When OSe3Zn4 (space group No. 215) (temperature: 300, carriers: holes, doping: 19) is calculated with r2SCAN, the second-best-axis μp at 300 K computed with AMSET is 27 cm2/V·s, the POP share of the total hole scattering rate at 300 K (pure crystal) is 91 %, the hole POP scattering rate at 300 K (undoped crystal) is 65.5 per ps, the AMSET carrier mobility at a p-type doping level of 10¹⁹ cm⁻³ and T = 300 K is 29 cm2/V·s, the hole conductivity σp from AMSET (10¹⁹ holes/cm³, 300 K) is 46 S/cm and the maximum p-type power factor along the best axis at 300 K from AMSET is 12.7 μW/(cm K²).
When Ga4GeSb2Se (space group No. 121) (temperature: 300, carriers: holes, doping: 19) is calculated with r2SCAN, the second-best-axis μp at 300 K computed with AMSET is 380 cm2/V·s, the POP share of the total hole scattering rate at 300 K (pure crystal) is 85 %, the hole POP scattering rate at 300 K (undoped crystal) is 12.2 per ps, the AMSET carrier mobility at a p-type doping level of 10¹⁹ cm⁻³ and T = 300 K is 167 cm2/V·s, the hole conductivity σp from AMSET (10¹⁹ holes/cm³, 300 K) is 268 S/cm and the maximum p-type power factor along the best axis at 300 K from AMSET is 20.3 μW/(cm K²).